[r²SCAN] LuIn2Ga2N5 (space group Imm2): lowest zone-centre optic mode frequency (negative when imaginary) = 72.85 cm⁻¹, direction-averaged lattice contribution to the thermal conductivity at room temperature = 40.66 W/m-K, directionally averaged lattice thermal conductivity at room temperature without isotope scattering = 41.87 W/m-K
[PBEsol] Al2B2SbAs3 (space group Cm): ΔEf = 0.09 eV/atom
[r²SCAN] Rb2TlKH4 (space group Cmmm), on the lattice of CsRb2KH4: calculated lowest direct band-gap energy E_dir = 2.483 eV
[r²SCAN+rVV10] YCuSnSe2S (space group Cc), +2.4% biaxial strain in the (100) plane: mean atomic volume = 24.2 Å^3/atom
[PBEsol] Si2Ge3 (space group R-3m) (remark: without LO-TO splitting): highest optical phonon frequency at Γ = 482 cm⁻¹
[PBEsol] CaMgIn (space group P4/nmm), at 4 GPa: mean atomic volume = 24.8 Å^3/atom
[PBEsol+SOC] MnAu5 (space group P-62m): calculated band gap = 0.00 eV
[PET-MAD-S 1.6 (machine-learned potential)] KRb3Ag4Se4 (space group I4mm): ΔEf = -0.79 eV/atom